Compound	Space group	Theory	Result
Pb2TiBiSe6	R-3	MS1	DOS near EF (about ±0.2 eV) 0.513 states/eV per atom
TaSn	F-43m	DFT-HSE06	DOS near EF (about ±0.2 eV) 0.598 states/eV per atom; mean Fermi velocity ⟨vF⟩ 4.936 10⁵ m/s